When BaCa3Se4 [P4/mmm] (at 2 GPa) is calculated with vdW-DF2, the volume is 29.8 Å³/atom.

We ran r2SCAN+SOC on YHfCu4 intermetallic [P4/mmm, tetragonal] and found that its energy of formation is -0.14 eV/atom.

When CaLaPS [R3m] is calculated with r2SCAN meta-GGA, the volume is 26.0 Å³/atom.

We ran r2SCAN0 on Ga4Al2AsSb5 [P3m1, trigonal] and found that its calculated smallest direct gap is 1.176 eV.

When SnPb2Se3 [P-3m1] is calculated with r2SCAN meta-GGA, the lowest optical phonon at the zone centre (negative if imaginary) is -25.94 cm⁻¹.

We ran r2SCAN meta-GGA on MgAgSe2O6 [C2/m] (+2.4% uniaxial strain along [100]) (remark: without LO-TO splitting) and found that its top optical phonon is 921 cm-1.

When tantalum niobium germanide (TaNbGe) [Fmmm, orthorhombic] (on the lattice of TaNbSi) is calculated with SevenNet-l3i5 (machine-learned potential), the lowest optical phonon at the zone centre (negative if imaginary) is 94.65 cm⁻¹.

When indium gallium aluminum nitride (InGaAl2N4) [R3m, rhombohedral] is calculated with r2SCAN+rVV10+SOC, the energy of formation is -0.95 eV/atom.

When MgLi2SiTe4 [I-42m, tetragonal] is calculated with r2SCAN meta-GGA, the static permittivity is 7.7.

We ran AM05 on lithium nickel silicide (LiNi2Si) [Fm-3m, cubic] and found that its energy of formation is -0.54 eV/atom.

We ran DFT (PBEsol) on Nb2MoPt intermetallic [Fm-3m, cubic] and found that its energy of formation is -0.22 eV/atom.

We ran r2SCAN meta-GGA on Zr2TaC2N [I4/mmm, tetragonal] and found that its volume is 12.1 Å³/atom.

When wolframite-type GaTaO4 (+1% uniaxial strain along [100]) is calculated with r2SCAN meta-GGA (remark: without LO-TO splitting), the top optical phonon is 836 cm-1.

We ran r2SCAN meta-GGA on magnesium zinc oxide (MgZn5O6) [P-3m1, trigonal] and found that its hole mass (harmonic mean over directions) is 1.126 m_e.

When tungsten zirconium tantalum germanide (WZrTa2Ge2) [I4mm, tetragonal] is calculated with r2SCAN meta-GGA, the volume is 17.5 Å³/atom.

When C49 ZrSi2 (+3% uniaxial strain along [100], other dimensions held) is calculated with DFT (PBEsol), the calculated band gap is 0.00 eV. In the lab, unstrained ZrSi2 (Cmcm) shows a band gap of 0 eV (metallic, no gap).

We ran r2SCAN meta-GGA on RbGaC2O6 [R-3] (remark: doubtful) and found that its hole mass (harmonic mean over directions) is 4.405 m_e.

When Sr2GeN2F2 [P-3m1, trigonal] is calculated with r2SCAN+D3(BJ), the mean electron mass is 0.68 m_e.

We ran B3PW91 on manganese platinum oxide (MnPtO3) [R-3, rhombohedral] and found that its net moment is 0.00 μB/atom.

We ran HSE06 hybrid DFT on cadmium mercury zinc selenide (CdHgZn3Se5) [R3m, rhombohedral] and found that its calculated smallest direct gap is 1.190 eV.

We ran MACE-MPA-0 (machine-learned potential) on CaZrIr2 intermetallic [P4/mmm, tetragonal] (-4.5% biaxial strain in the (001) plane, other dimensions held) (remark: without LO-TO splitting) and found that its top optical phonon is 283 cm-1.

When cobalt platinum silicide (CoPtSi4) [P4/mmm, tetragonal] is calculated with DFT (PBEsol) (remark: doubtful: the cell and its end members may not have kept one structure), the energy of mixing from CoSi2 and PtSi2 in the Fm-3m structure is -11.83 meV/atom.

We ran DFT (PBEsol) on Pd2AsTe [P-6m2, hexagonal] and found that its phonon-limited resistivity at 300 K is 34.8 μΩ cm.

When gold mercury telluride (Au2HgTe2) [Pmmn, orthorhombic] is calculated with HSE06 hybrid DFT, the volume is 25.7 Å³/atom.